| compound | space group | case | theory | remark | result | experiment |
|---|---|---|---|---|---|---|
| FeTe2 | Pa-3 | - | r2SCAN+rVV10 | - | formation energy per atom -0.06 eV atom⁻¹ | FeTe2 (ε, Pnnm): formation enthalpy -17.3 kcal/mol (298 K) |
| (10-14) Y2ScO3N surface | R3m | - | r2SCAN meta-GGA | may be polar | surface energy 1.34 J/m2 | - |
| Ca3NbO5 | P21 | - | r2SCAN meta-GGA | - | formation energy per atom -3.10 eV atom⁻¹ | - |
| W3Se5S5 | P1 | - | r2SCAN+rVV10 | - | rigidity modulus 17 GPa; elastic modulus 43 GPa | - |
| CuInSnGeAs4 | I-4 | - | r2SCAN meta-GGA | - | V/N 24.9 Å³ per atom | - |
| Mn3GeP4 | Cm | - | r2SCAN meta-GGA | - | compression modulus 66 GPa | - |
| In6B | Cm | - | r2SCAN meta-GGA | - | calculated density 6.38 g/cm^3; cohesive energy of the solid 2.89 eV atom⁻¹; N(EF) 0.20 per eV per atom | - |
| CaSiO3 | R-3 | - | r2SCAN meta-GGA | - | calculated density 3.67 g/cm^3; ΔE vs. competing phases 260 meV/atom; cohesive energy of the solid 6.07 eV atom⁻¹ | CaSiO3 (phase not stated): density 2.9 g/cm³ |
| Ca2ZnIrO6 | P21/c | - | r2SCAN meta-GGA | - | calculated density 6.24 g/cm^3; ΔE vs. competing phases -13 meV/atom; cohesive energy of the solid 5.00 eV atom⁻¹ | - |
| WOs7 | P-6m2 | - | r2SCAN meta-GGA | - | V/N 14.2 Å³ per atom | - |
| Mo2CoNiPt3 | C2/m | - | r2SCAN meta-GGA | - | calculated density 15.23 g/cm^3; ΔE vs. competing phases 26 meV/atom | - |
| SrCoO2F | P21/c | NSP calculation | r2SCAN+U | - | V/N 12.6 Å³ per atom | - |
| In2HfGeTe6 | P-62m | - | r2SCAN+rVV10 | - | total magnetic moment per atom 0.00 μ_B/atom | - |
| Co2Pd3CuZn6 | P-3m1 | - | GGA-PBEsol | - | calculated density 9.68 g/cm^3; ΔE vs. competing phases 75 meV/atom; N(EF) 0.47 per eV per atom | - |
| FePtSi2 | P21/m | double counting: fixed, bands: pbesol, kelvin: 600 | PBEsol+DMFT at 600 K with a fixed double counting, paramagnetic | - | gap in the paramagnetic DMFT spectral function 0.0 eV; effective mass enhancement from dynamical mean-field theory 2.30; γ per formula unit (DMFT) 24.8 mJ/(mol K²); maximum persistent local moment μ_loc (one Cartesian component, paramagnetic DMFT) 0.70 Bohr magnetons; max. local √⟨m_z²⟩ (DMFT) 1.74 Bohr magnetons | - |
| Ni2MoO5 | P-1 | - | r2SCAN+U | - | maximum atomic magnetic moment μ_max 1.69 Bohr magnetons; saturation magnetic polarisation Js 0.00 T; absolute value of the spin polarization at EF 38 %; energy of the lowest non-ferromagnetic order relative to the ferromagnetic state -53 meV per magnetic atom | - |